{"formula": "solid Cr(C6H5F)(CO)3 (C6H5F has SMILES Fc1ccccc1)", "case": "molecular crystal, space group P21/c, 4 formula units per primitive cell", "xc": "rev-vdW-DF2", "⟨Cr–C⟩ [Å]": 2.092, "closest approach of carbon and hydrogen atoms in different molecules [Å]": 2.72, "closest approach of oxygen and hydrogen atoms in different molecules [Å]": 2.46, "closest approach of oxygen and carbon atoms in different molecules [Å]": 3.05, "closest approach of chromium and fluorine atoms in different molecules [Å]": 3.98}